DFT results

1. W<sub>2</sub>CrMoO<sub>12</sub> (P4): LDA theoretical bandgap energy 0.0 eV
2. C40 TaSi<sub>2</sub> (0001) (P6<sub>4</sub>22), t<sub>film</sub> = 8.8 Å: vdW-DF-cx vacuum work function 4.4 eV [lab value: TaSi2 (P6222): work function = 4.71 eV (298 K)]
3. MgAl<sub>2</sub>O<sub>4</sub> (I4<sub>1</sub>/amd), Sb replacing Mg, 1-in-4 replacement: PET-OMat-S (machine-learned potential) substitution energy 7.5 eV
4. Ti3CN2 (P-3m1), B substituting for N, 25% B: GGA-PBE density of states N(E) averaged over approximately E<sub>F</sub> ± 0.4 eV 0.354 states/eV per atom
5. BiTeI (P3m1), two-dimensional structure, 2-layer stack: r²SCAN+rVV10 cleavage energy E<sub>cl</sub> 0.3 J m⁻²
6. Pt3Se4Te2 (P3m1): LDA (remark: doubtful: it includes the strain energy of another functional's geometry) E<sub>form</sub> -0.4 eV per atom
7. PdNi (C2/m): GGA-PBEsol volume 13 A^3/atom
8. zinc-blende GaAs, Ge replacing As, 1-in-16 replacement: r²SCAN theoretical widest gap in the density of states around E<sub>F</sub> 0.856 eV, theoretical energy gap between occupied and unoccupied states 0.000 eV [lab value: undoped GaAs (cubic, F-43m): band gap = 1.4 eV (298 K)]